HSE06 ΔSCF on r2SCAN geometries gives a random atom in amorphous In<sub>2</sub>O<sub>3</sub> (defect-free) (remark: not checked against measurements; a learned potential made the glass) a mean In 3d core-level binding-energy shift over 14 sites (relative to the In mean in the defect-free film) of 0.01 eV, a lowest In 3d core-level shift among 14 sites, relative to the mean In 3d binding energy of the defect-free film of -0.30 eV, an In 3d chemical shift with respect to the average In 3d binding energy in the defect-free film, highest of 14 sites of 0.37 eV, a 1σ spread of the In 3d core-level binding-energy shift over 14 sites of 0.19 eV, a mean O 1s core-level binding-energy shift over 56 sites (relative to the O mean in the defect-free film) of 0.02 eV and a lowest O 1s core-level shift among 56 sites, relative to the mean O 1s binding energy of the defect-free film of -0.62 eV. ωB97M-V/SMD//B3LYP-D4 gives HF-mediated Si–O bond scission in the SiGe model cluster SiH<sub>2</sub>(GeH<sub>3</sub>)-OH in water (3 further explicit waters, etchant at 1 mol/L, associative path) (remark: this method missed its lab check; in ωB97M-V/SMD it lies below a neighboring minimum, so is no barrier from that side) a free energy of activation from the separated reactants to the first transition state at 25 °C (Si–F bond formation with 2 hydrogen transfers) of 54.0 kJ mol⁻¹ and a Gibbs free energy change from the isolated reactants to the second transition state (involving 2 H transfers) at 25 °C of 49.5 kJ mol⁻¹. PBEsol on HSE06 geometries predicts that Ti on Si's site next to interstitial O in 4H-SiC (P63mc) (4H polytype, charge -1, spin 1/2, on the quasi-cubic site of Si, about Cs symmetry, nucleus: Si with 4 C at 1.84 to 1.91 Å, 2.97 Å from the atom with the most spin, mean of 2 alike) (remark: this charge is never the stable one; sensitive to the k-mesh) has a Voronoi spin population of the atom of 0.049 electrons. RPBE//rev-vdW-DF2 predicts that MoH2Cp2 adsorbed on Si-terminated tetragonal MoSi2(112) precovered with 3.6 N(CH3)2 per nm² (1.65 nm² cell) (remark: the same calculation in rev-vdW-DF2 missed its lab check on clean surfaces; an adsorbed state may be short-lived; it binds differently on the clean surface) has a ΔΔE_ads vs. clean surface (positive = weaker binding) of 2.29 eV. PBEsol on r2SCAN geometries predicts that the recoil ejection of HfCl from the surface of aminated monoclinic HfO2(001), with 3.8 bridging NH2 and 3.8 bridging OH per nm², then modified (added HCl: 1.9 per nm²) (kick along the outward normal to the group HfCl as a whole with ligands that it shared with its neighbours, which has 6 Hf-O and 1 Cl-Hf bonds to the surface and whose Hf lies 3.18 Å below the highest atom, 1.06 nm² cell at 0 K) (remark: not checked against measurements) has an energy to remove a neutral HfCl fragment to infinity without any relaxation of 22.78 eV. r²SCAN gives a V_O + SH complex near the a-Al<sub>2</sub>O<sub>3</sub>/a-InGaZnO<sub>4</sub> interface (0.2 Å into the amorphous InGaZnO4 from interface 1) (remark: one site in one model; shallow levels aren't counted; the passivant doesn't stay bonded at the defect; a more oxidized form may be more stable) a stable charge state at the a-InGaZnO<sub>4</sub> VBM of 5 e. r2SCAN ΔSCF on HSE06 geometries predicts that an O atom (bonded to 2 Si at 1.65 to 1.68 Å and 1 La at 2.48 Å; bonded to the added La; 0.6 Å into the amorphous SiO2 from the interface) at an O vacancy with 2 La in place of Hf and Zr beside it (charge 0; 0.8 Å into the orthorhombic Hf0.5Zr0.5O2 from the interface) in a stack of orthorhombic Hf<sub>0.5</sub>Zr<sub>0.5</sub>O<sub>2</sub>(100)/amorphous SiO<sub>2</sub> stack (remark: atoms' shifts narrowly missed their lab check; one small model of the interface; the alloy is an ordered stand-in; includes a wider rearrangement of the stack; atoms move off their sites; includes this model's interface dipole) has an O 1s CLS referenced to the mean line inside the orthorhombic Hf<sub>0.5</sub>Zr<sub>0.5</sub>O<sub>2</sub> without the defect of 2.52 eV. B2GP-PLYP-D3(BJ)//ωB97X-D3(BJ) predicts that the gas-phase dissociative ionization Mn(OH)(Me-amd) + e⁻ → Mn(OH)⁺ + Me-amd + 2 e⁻ (Me-amd: N,N'-dimethylacetamidinato) (remark: not checked against measurements) has a thermodynamic energy threshold E<sub>thr</sub> at 0 K of 11.43 eV. harmonic transition-state theory on rev-vdW-DF2 predicts that cyclo[C(CHCH<sub>3</sub>)CHCHCHCH]* + * → cyclo[C(CHCH<sub>2</sub>)CHCHCHCH]* + H* on Ni/Si-terminated NiSi(010), Miller indices referred to axes with b < a < c (remark: this method missed its lab check on barriers) has a log10 of the forward rate coefficient in s⁻¹ at 200 °C of -0.2, a log10 of the forward rate coefficient in s⁻¹ at 300 °C of 2.0, a log10 of the forward rate coefficient in s⁻¹ at 400 °C of 3.6, a log10(k<sub>rev</sub>/s⁻¹) at 300 °C, per site at unit coverages of 1.3 and a log₁₀ of the surface reaction probability per collision from the gas phase at 300 °C of 0.0. GGA-PBEsol predicts that the band of the Si-O stretch of O bonded to Hf and Si (mixed with the antisymmetric Hf-O stretch of O bonded to Hf and Si; the lower in wavenumber of 2 such; one mode per cell) at the reacting site after the step Hf-O-H* + SiMe3(NMe2) → Hf-O-SiMe3* + HNMe2 (earlier: HfCl4 binds at O-H and loses Cl as HCl, then H2O replaces the grafted group's Cl with OH, releasing HCl (three times)) on hydroxylated α-cristobalite SiO<sub>2</sub>(101) (single silanols, 4.9 OH/nm²) (1.6 nm² cell) (remark: another conformer than in r2SCAN+rVV10; the product may have lower forms) has an average length of the bonds undergoing the stretching vibration of 1.663 angstrom. HISS gives As substituting for Te (As<sub>Te</sub>) in sphalerite-type cadmium(II) telluride (net spin 1 μB at charge 0 and 0 μB at charge -1) (remark: one charge is never the lowest (negative U); such values missed their lab check) a photon energy of vertical emission on electron capture at charge 0, if radiative of 1.05 eV and an optical ionization energy (vertical) for hole detrapping from charge 0 of 0.80 eV. LAK on r2SCAN geometries gives a Ga atom (bonded to 4 O at 1.80 to 1.87 Å) in a-GaZnO (Ga:Zn = 2:1) (defect-free, quenched sample 4) (remark: such values missed their lab check; a learned potential made the glass) a ⁷¹Ga quadrupole coupling C_Q (eQV_zz/h) of 13.6 MHz. HSE06-D3(BJ)//r2SCAN+rVV10 predicts that the reaction Ga* + F* + HBr(g) → GaBr* + HF(g) at a top Ga atom (originally bonded to 6 F) on GaF3(01-12) at its sixfold site (2.01 nm² cell) (remark: not checked against measurements) has an energy change on ligand uptake of -0.45 eV. r2SCAN+rVV10 gives N-doped antipolar Pbca Hf<sub>0.5</sub>Zr<sub>0.5</sub>O<sub>2</sub> (3.12% of anion sites) with charge-compensating vacancies on 1.56% of the O sites (clamped to the polar phase's (001) plane at 0% biaxial strain, in its own lowest orientation, one quasi-random Hf16Zr16O61N2 cell) an effective coordination number of Hf of 6.7, a mean bond distance of Hf to its bonded neighbours of 2.136 angstrom, an effective coordination number of Zr of 6.8, a mean bond distance of Zr to its bonded neighbours of 2.152 angstrom, an effective coordination number of O of 3.4 and a mean bond distance of O to its bonded neighbours of 2.143 angstrom. RPBE//rev-vdW-DF2 gives the reaction AlH3(N(CH3)3)* → AlH2(N(CH3)3)* + H* on Al-terminated D023-ZrAl3(110) (remark: this method puts whole depositions too far uphill) a ΔE<sub>rxn</sub> (species adsorbed separately) of -0.13 eV. HSE06 on r2SCAN geometries gives a Ga atom (bonded to 4 O; 3.58 Å from the defect) at interstitial H (charge -1; as H on metal; nearest metals Zn at 1.6 Å, Zn at 1.9 Å, Ga at 2.5 Å, Zn at 2.6 Å and Ga at 3.0 Å) in amorphous In-Ga-Zn oxide (In:Ga:Zn = 1:1:2) (remark: such values missed their lab check; a learned potential made the glass; usually not the lowest form at this charge) a ⁷¹Ga quadrupole coupling C_Q (eQV_zz/h) of -17.1 MHz. RPBE//rev-vdW-DF2 gives the reaction Ru(hfac)2(CO)2* → Ru(hfac)2(CO)* + CO* on Ru(0001) precovered with 5.0 H per nm² (1.59 nm² cell, hfac: hexafluoroacetylacetonate) (remark: the search may have missed a lower arrangement of the layer; the reactant is unbound in this method, so this means little; the top lies below the separated reactants or products) an activation energy from the adsorbed reactant of -0.57 eV. LDA predicts that B and La co-doped wurtzite AlN (4.17% and 4.17% of cation sites, respectively) (stress-free, one quasi-random Al44B2La2N48 cell, uniform polarization reversal through the layered hexagonal structure) (remark: not checked against measurements) has a ferroelectric switching energy barrier of 267.1 meV per formula unit, an energy difference between the reversed and initial states at fixed dopant positions of -6.6 meV per formula unit and a spontaneous polarization P<sub>s</sub> (half the switched charge along c) of 135.1 μC cm⁻². PBE0-D3(BJ)//ωB97X-D3(BJ) predicts that gaseous CoCp(CO)(NMe3) (name: carbonyl(cyclopentadienyl)(trimethylamine)cobalt) (remark: not checked against measurements) has a vertical detachment energy of the anion (weakly bound fragments) of 1.37 eV. r²SCAN gives an O atom (bonded to 3 In and 1 Ga; to 2 In, 1 Ga and 1 Zn without the defect; 3.73 Å from the defect) at interstitial H (charge -1; as a hydroxyl; nearest metals Ga at 2.5 Å, In at 2.6 Å, In at 2.7 Å, In at 3.0 Å and In at 3.2 Å) in amorphous 2:3:1 indium-gallium-zinc oxide (remark: such values missed their lab check; a learned potential made the glass; it may ionize in a larger cell; metals trap two of the electrons, and in HSE06 such forms are almost never as stable as charge +1) a NQCC C_Q for ¹⁷O of 3.07 MHz and an asymmetry parameter of the nuclear quadrupole interaction of 0.76. RPBE//rev-vdW-DF2 predicts that the reaction TiCpCl3* → TiCl3* + (Cp)* on Al-terminated Al3Ti(110) precovered with 17.1 Al per nm² (1.4 nm² cell) (remark: the barrier may be too high, as the path starts above the reactants' lowest state; DFT didn't follow the whole path) has an activation energy from the adsorbed reactant of 1.55 eV and an E<sub>a</sub>,app (from the gas-phase reactant) of 1.59 eV. r²SCAN gives a Ga atom (bonded to 5 O; 3.86 Å from the defect) at an O vacancy (charge 0; the missing O was bonded to 2 Ga and 1 Zn; nearest metals Ga at 1.3 Å, Zn at 1.8 Å, Ga at 2.4 Å, Ga at 2.9 Å and Zn at 3.5 Å) in a-GaZnO (Ga:Zn = 5:1) (remark: not checked against measurements; a learned potential made the glass; with the core hole its sign may differ) an initial-state contribution to the Ga 1s binding energy shift from the average over Ga atoms in the defect-free film of 0.05 eV and a Ga 1s BE shift (initial state only, same atom, defective minus pristine) of -0.11 eV. HSE06 on r2SCAN geometries gives an O atom (bonded to 1 In and 2 Ga; 2.97 Å from the defect) at an O vacancy (charge +2; the missing O was bonded to 1 In and 2 Ga; nearest metals Ga at 2.1 Å, Ga at 2.4 Å, In at 2.5 Å, Ga at 3.6 Å and Ga at 3.6 Å) in a-InGaO (In:Ga = 1:5) (remark: such values missed their lab check; a learned potential made the glass; includes a lasting rearrangement of the glass; the sign means little, as η is near 1) a NQCC C_Q for ¹⁷O of 5.92 MHz. r²SCAN gives an O atom (bonded to 2 In and 1 Zn; to 3 In and 1 Zn without the defect; 2.70 Å from the defect) at an O vacancy (charge +2; the missing O was bonded to 2 In and 2 Zn; nearest metals Zn at 2.1 Å, In at 2.2 Å, In at 2.3 Å, Zn at 2.4 Å and Zn at 3.2 Å) in amorphous 5:1:6 indium-gallium-zinc oxide (remark: not checked against measurements; a learned potential made the glass; without the cell's charged background, about 0.2 eV higher per unit of positive charge; with the core hole its sign may differ) an initial-state contribution to the O 1s binding energy shift from the average over O atoms in the defect-free film of 0.14 eV and an O 1s BE shift (initial state only, same atom, defective minus pristine) of -0.11 eV. HSE06 on r2SCAN geometries predicts that an O atom (bonded to 2 In, 1 Ga and 1 Zn; 3.49 Å from the defect) at interstitial H (charge -1; as a hydroxyl; nearest metals Ga at 2.6 Å, In at 2.7 Å, In at 2.7 Å, Zn at 2.8 Å and Zn at 2.8 Å) in amorphous In-Ga-Zn oxide (In:Ga:Zn = 3:1:2) (remark: such values missed their lab check; a learned potential made the glass; metals trap two of the electrons, and in HSE06 such forms are almost never as stable as charge +1; includes a lasting rearrangement of the glass) has a NQCC C_Q for ¹⁷O of 2.98 MHz. ωB97M-V/C-PCM//B3LYP-D4 predicts that OH⁻ attack on a Si(GeH<sub>3</sub>)(SiH<sub>3</sub>)(OH)-GeH<sub>3</sub> cluster representing SiGe with Si–Ge bond rupture in aqueous medium (3 further explicit waters, etchant at 1 mol/L, associative path) (remark: this method missed its lab check; the change with temperature is unreliable; ωB97M-V's barriers for Ge and SiGe are far above those from measured etch rates) has a log10 of the per-bond transition state theory rate in s⁻¹ at 80 °C in 1 M etchant of 5.4. DD-PBE0 on HSE06 geometries gives the C–Sc complex (C<sub>O</sub>–Sc<sub>Zr</sub>) in monoclinic zirconium oxide (P2<sub>1</sub>/c) (charge +1, spin 1, on the O site with 3 Zr at a mean 2.09 Å, about C1 symmetry, nucleus: Sc with 6 O at 2.03 to 2.22 Å and 1 C at 2.37 Å, part of the defect, 2.37 Å from the atom with the most spin) (remark: transition-metal guests' couplings missed their lab check) an a<sub>iso</sub>(⁴⁵Sc) of -7.40 MHz and an anisotropic hyperfine constant b of ⁴⁵Sc (A∥ = a + 2b) of 5.76 MHz. LAK on r2SCAN+rVV10 geometries predicts that V-substituted 2H-MoS<sub>2</sub> (P63/mmc, 3.12% of Mo replaced, N_V = 5.8×10²⁰ cm⁻³) (bulk layered crystal, periodic array of neutral dopants, at the undoped r2SCAN+rVV10 lattice, no spin-orbit coupling) (remark: the same calculation in HSE06 missed its lab check) has a theoretical shift in band-gap energy when the undoped host is given as many holes, balanced by a uniform negative background charge of 0.003 eV, an optical effective mass for the same hole doping modelled by a uniform neutralising background instead of dopants of 0.838 m_e and an unscreened plasma energy E<sub>p</sub> of the host crystal with the same hole density compensated by jellium instead of dopant ions of 0.974 eV. RPBE on r2SCAN+rVV10 geometries predicts that an MFM capacitor at V = 0 (film: Pca21 Hf<sub>0.5</sub>Zr<sub>0.5</sub>O<sub>2</sub> (001), both electrodes: TiN (111) with Ti termination) (8 cation planes thick, ordered alloy, rock-salt TiN strained to fit the film, abrupt single-domain model, polarization counted from cubic fluorite, with Ta in place of the metal of the electrode's first plane at its top interface, at the top electrode) (remark: the same calculation in r2SCAN+rVV10 missed its lab check; includes any change in the interface's bonding) has a switching-induced shift of the electron injection barrier (P away from minus toward the electrode) of -0.31 eV. RPBE//rev-vdW-DF2 predicts that SiH3 adsorbed on Rh(111) precovered with 2.5 Me-amd per nm² (1.57 nm² cell, Me-amd: N,N'-dimethylacetamidinate) (remark: the same calculation in rev-vdW-DF2 missed its lab check on clean surfaces; a bond is so stretched that an adsorbate may be little more than its pieces) has a formation energy relative to SiH<sub>4</sub>(g) and H<sub>2</sub>(g) of -1.38 eV. CCSD(T)//ωB97X-D3(BJ) gives the gas-phase protolysis NbClF4 + HCl → NbCl2F3 + HF (remark: the same calculation in ωB97M-V missed its lab check on activation energies; the saddle lies below the separated products; its basis overbinds saddles with such heavy atoms, so the barrier is probably too low) an activation enthalpy at 298 K relative to the separated reactants on the singlet surface of 24.6 kJ mol⁻¹. harmonic transition-state theory on rev-vdW-DF2 gives the reaction MoO2Cl2* + Si* → MoO2Cl* + SiCl* on Si-terminated Mo3Si(110) precovered with 8.9 Si per nm² (1.35 nm² cell) (remark: this method missed its lab check on clean surfaces' barriers; an adsorbed state may be short-lived; the surface itself rearranges; the layer rearranges into a higher form than its reference, and a lower one may exist; a lower path, on which other bonds change too, may exist; may be too fast, as any rise to the separated fragments isn't counted; further bonds break past the saddle) a log10 of the forward rate coefficient in s⁻¹ per surface site at 200 °C, for unit coverages of the reactants of 4.2, a log10 of the forward rate coefficient in s⁻¹ per surface site at 300 °C, for unit coverages of the reactants of 5.7 and a log10 of the forward rate coefficient in s⁻¹ per surface site at 400 °C, for unit coverages of the reactants of 6.7.